At the r2SCAN+rVV10 level, the band of the O-H stretch of hydrogen-bonded OH bonded to Si (the highest in wavenumber of 3 such; one mode per cell) at the reacting site after the step O-SiMe3* + Sn(NMe2)4 → O-Sn(NMe2)3* + SiMe3(NMe2) (earlier: SiMe3(NMe2) binds at O-H and loses NMe2 as HNMe2) on OH-terminated α-cristobalite SiO2(101) with 4.9 single Si-OH groups per nm² (A_cell = 1.6 nm²) (remark: not checked against measurements; the product may have lower forms) shows an infrared intensity (per cell, field normal to the surface) of 16 km/mol.

At the rev-vdW-DF2 level, the band of the C-H stretch of CH2 bonded to C and Ga (the lower in wavenumber of 2 such; one mode per cell) at the reacting site after the step O-H* + GaEt3 → O-GaEt2* + C2H6 on hydroxylated monoclinic HfO2(-111), with 2.3 terminal OH and 2.3 bridging OH per nm² (1.3 nm² cell) (remark: not checked against measurements; the product may have lower forms) shows an infrared intensity (per cell, field normal to the surface) of 11 km/mol.

According to r2SCAN+rVV10, the band of the symmetric N-H stretch of weakly hydrogen-bonded NH2 bonded to Hf and Si (one mode per cell) at the reacting site before the step N-H* + N-HfCl3* → (N)2HfCl2* + HCl (earlier: HfCl4 binds at N-H and loses Cl as HCl) on β-Si3N4(0001) with 6.0 NH2 and 6.0 NH per nm² (1.5 nm² cell) (remark: not checked against measurements) has an infrared intensity (per cell, field normal to the surface) of 0.0 km/mol.

According to rev-vdW-DF2, the band of the free N-H stretch of hydrogen-bonded NH2 bonded to Ga (one mode per cell) at the reacting site after the step N-H* + HfCl4 → N-HfCl3* + HCl on GaN(10-10) fully covered with Ga–NH2 and N–H groups (one adsorbate per top-layer Ga or N) (A_cell = 1.0 nm²) (remark: not checked against measurements; the product may have lower forms) has an infrared intensity (per cell, field normal to the surface) of 0.0 km/mol.